First-principles data

## amorphous InGaZnO4 (cooled at 270 K/ps), O atom (bonded to 2 In and 1 Zn; 3.66 Å from the defect) at an O vacancy with one H 3.6 Å away (charge -1; as H on metal; the missing O was bonded to 2 In and 1 Ga; the metals nearest to the vacant site are Zn at 1.5 Å, In at 1.9 Å, Zn at 2.1 Å, Zn at 2.6 Å and Ga at 3.0 Å)
HSE06 on r2SCAN geometries results
remark: such values missed their lab check; a learned potential made the glass; metals trap two of the electrons, and in HSE06 such forms are almost never as stable as charge +1; includes a lasting rearrangement of the glass
¹⁷O QCC (C_Q): 5.14 MHz

## SiH3N(CH3)2 adsorbed on Si-terminated CoSi2(111) precovered with 1.3 iPr-amd per nm², 1.49 nm² cell, iPr-amd: N,N'-diisopropylacetamidinate
rev-vdW-DF2 results
remark: it may split as it lands
shortest N-Si distance (adsorbate N, surface Si): 2.13 angstrom
maximum C-N bond length within the adsorbate: 1.49 angstrom
d_N–Si of the adsorbed species: 1.81 angstrom
maximum Si-H bond length within the adsorbate: 1.50 angstrom

## monoclinic HfO2 (P21/c), C on O's site next to Si on Hf's site, charge -1, spin 1/2, on the O site with 4 Hf at a mean 2.20 Å, about C1 symmetry, nucleus: Hf with 6 O at 2.05 to 2.30 Å and 1 C at 2.51 Å, 2.51 Å from the atom with the most spin
HSE06 results
remark: this charge is never the stable one; the isotropic part lacks core polarization
isotropic hyperfine coupling constant of ¹⁷⁷Hf: 21.7 MHz
¹⁷⁷Hf anisotropic hyperfine parameter b (A∥ = a + 2b): 2.76 MHz

## MgZnO2 (Pmc21) with Sn on 3.12% of the Zn sites (6.6×10²⁰ cm⁻³), ordered alloy, periodic array of neutral dopants, at the undoped r2SCAN lattice, no spin-orbit coupling
LAK on r2SCAN geometries results
remark: not checked against measurements
calculated band centre of the Sn s gap band above the VBM: 1.97 eV
calculated lower bound of the Sn s defect band in the gap, referenced to the VB edge: 1.84 eV
calculated Sn s in-gap band maximum above the valence-band maximum: 2.00 eV
fractional occupation of the Sn s level in the band gap: 100 %
fraction of the Sn s level in the band gap residing on Sn: 29 %